Computed values

Crystal, Symmetry, Case, Theory, Remark, Result
cubic tantalum (Ta), "Fm-3m, No. 225", -, DFT (LDA), -, density of states within about 0.2 eV of the Fermi level 1.264 states/eV per atom; mean Fermi velocity 5.494 10⁵ m/s
orthorhombic TaNbTiN3, "Amm2, No. 38", on the lattice of TaNbVN3, DFT-PBEsol, -, density of states within about 0.2 eV of the Fermi level 0.464 states/eV per atom
Sc2GaP3, P-6m2, -, optB88-vdW, -, density of states within about 0.2 eV of the Fermi level 0.244 states/eV per atom
hexagonal ordered Mo0.5W0.5N, "P-6m2, No. 187", -, SCAN, -, density of states within about 0.2 eV of the Fermi level 0.511 states/eV per atom; mean Fermi velocity 6.644 10⁵ m/s
rhombohedral Ga3Ge2, "R-3m, No. 166", on the lattice of Sn3Ge2, rVV10, "doubtful: a control may not isolate what it is meant to, or may not be quite as described", density of states within about 0.2 eV of the Fermi level 0.386 states/eV per atom
rhombohedral Si5C3Ge2, "R3m, No. 160", -0.5% biaxial strain in the (0001) plane, DFT (LDA), -, density of states within about 0.2 eV of the Fermi level 0.234 states/eV per atom
Zr2AlC MAX phase, -, "+1% uniaxial strain along [0001], other dimensions held", DFT-r2SCAN, -, "density of states within about 0.2 eV of the Fermi level 0.313 states/eV per atom; energy relative to the unstrained cell 1.271 meV/atom; uniaxial stress, positive in tension 2.330 GPa"
orthorhombic HfZr2N3, "Immm, No. 71", +2% biaxial strain in the (100) plane, DFT-PBE, -, density of states within about 0.2 eV of the Fermi level 0.332 states/eV per atom
orthorhombic PtSn4, "Ccce, No. 68", -, DFT-PBEsol, doubtful, density of states within about 0.2 eV of the Fermi level 0.345 states/eV per atom
FeNiGe, P63/mmc, +0.8% biaxial strain in the (11-20) plane, DFT (LDA), -, density of states within about 0.2 eV of the Fermi level 1.129 states/eV per atom; spin polarisation near the Fermi level -51.15 %; largest spin moment on one atom 1.555 μB
In2Al2O3S3, R3, at 5 GPa, DFT-r2SCAN, -, density of states within about 0.2 eV of the Fermi level 0.128 states/eV per atom
tetragonal Si5CGe4, "I-4m2, No. 119", -, DFT-PBE, -, density of states within about 0.2 eV of the Fermi level 0.069 states/eV per atom
ZrMoS4, -, sheet, DFT-PBE, -, density of states within about 0.2 eV of the Fermi level 0.600 states/eV per atom
Ruddlesden-Popper Ba2RuO4, -, -2% uniaxial strain along [100], DFT-PBEsol, -, "density of states within about 0.2 eV of the Fermi level 0.526 states/eV per atom; energy relative to the unstrained cell 1.773 meV/atom; uniaxial stress, positive in tension -2.281 GPa"
rhombohedral CrTiN2, "R-3m, No. 166", -, DFT (LDA), -, density of states within about 0.2 eV of the Fermi level 0.483 states/eV per atom; mean Fermi velocity 3.725 10⁵ m/s; spin polarisation near the Fermi level 4.94 %; largest spin moment on one atom 2.000 μB
NaYAsBr, P4/mmm, -, optB88-vdW, doubtful, density of states within about 0.2 eV of the Fermi level 0.025 states/eV per atom